formula	symmetry	case	expt.	functional	remark	result
ordered Sc0.25Ga0.25Al0.5N	#65	+1.5% strain applied along the [100] axis	-	HSE06	-	theoretical smallest direct gap 3.540 eV; energy relative to the unstrained cell 2.576 meV/atom; uniaxial stress, positive in tension 5.788 GPa
ordered Mg0.2Zn0.8S0.8Se0.2	#160	biaxially strained by +3% in the (0001) plane, cell otherwise fixed	-	LDA	-	theoretical smallest direct gap 1.512 eV
ordered Sn0.25Si0.75	#156	-	-	LDA	doubtful: the gap is so narrow that the bands may be crossed or inverted	theoretical smallest direct gap 0.079 eV
AsB4P2Sb	#38	-	-	WC	-	theoretical smallest direct gap 0.749 eV
GeLi2MoN4	#82	biaxially strained by +2% in the (001) plane, cell otherwise fixed	-	DD-RSH-CAM	-	theoretical smallest direct gap 3.504 eV
scandium orthoarsenate	#14	-	-	HSE12	-	theoretical smallest direct gap 4.328 eV
strontium fluorotitanate	#166	-	-	r2SCAN	-	theoretical smallest direct gap 5.031 eV
O8PbSnSr4	#12	-	-	r2SCAN	-	theoretical smallest direct gap 2.699 eV
Ba4HIN2	#166	+0.75% strain applied along the [0001] axis	-	r2SCAN+rVV10	-	theoretical smallest direct gap 1.426 eV
CdZnTe2	Pmm2	-1% biaxial strain in the (001) plane	-	HSE06	-	theoretical smallest direct gap 1.736 eV; energy relative to the unstrained cell 1.063 meV/atom; mean in-plane stress, positive in tension -0.537 GPa
Ba2Cl6Mg	#189	-	-	LDA	-	theoretical smallest direct gap 3.329 eV
MgO6Zn5	#21	-	-	PBEsol	-	theoretical smallest direct gap 1.021 eV
Zn5S4Te	R3m	-	-	M06	-	theoretical smallest direct gap 1.648 eV
magnesium selenide	#136	(100) biaxial strain, ε = -0.8%	unstrained MgSe (zinc blende, F-43m): band gap = 4.05 eV (300 K)	GW (G0W0 from HSE06)	-	theoretical smallest direct gap 4.605 eV
PbSeSnTe	#160	-	-	revPBE0	-	theoretical smallest direct gap 0.886 eV
Rb3PSe4	I-43m	-	-	evGW0@PBEsol	-	theoretical smallest direct gap 3.959 eV
Sr3Ti2ZrO9	P-3m1	-2.4% biaxial strain in the (0001) plane	-	HSE03	-	theoretical smallest direct gap 3.694 eV
In2O6SnZn	#148	-	-	PBEsol	-	theoretical smallest direct gap 1.072 eV
ordered In0.25Al0.25Ga0.5P	#38	-	-	r2SCAN+D4	-	theoretical smallest direct gap 1.723 eV
ordered Hg0.25Zn0.75Te	#215	-	-	EV93	-	theoretical smallest direct gap 1.113 eV
half-Heusler HfIrSb	#216	-	-	PBEsol	-	theoretical smallest direct gap 1.080 eV
Mg3ZnSe4	R-3m	at 2.5 GPa	-	RS-DDH	-	theoretical smallest direct gap 2.300 eV
Cl3F	#36	P = 4 GPa	-	r2SCAN	-	theoretical smallest direct gap 2.946 eV
MgGa2GeN4	I-42m	-	-	r2SCAN	-	theoretical smallest direct gap 2.585 eV